With r²SCAN+rVV10, we obtain for NaCl-type mercury(II) telluride a density of states within about 0.2 eV of the Fermi level of 0.567 states/eV per atom, a mean Fermi velocity of 8.007 10⁵ m/s and an energy relative to the wurtzite structure of 91.43 meV/atom.
With r²SCAN+D3(BJ), we obtain for MgSc$_{2}$GeO$_{6}$ (P2$_{1}$/c, monoclinic) (remark: doubtful: it includes the strain energy of another functional's geometry) an energy of formation of -3.12 eV per atom.
Calculations on PtNi$_{3}$Si$_{4}$ (R3, rhombohedral) with r2SCAN yield a lattice constant a of 6.497 Å, a lattice constant c of 7.900 Å, a density of 8.341 g/cm³ and a mean distance to the nearest neighbour of 2.358 Å.
With RPBE, we obtain for β-nickel monoaluminide (lattice parameters set to NiMn values) a density of states within about 0.2 eV of the Fermi level of 0.452 states/eV per atom, a mean Fermi velocity of 6.997 10⁵ m/s and a largest spin moment on one atom of 0.000 μB.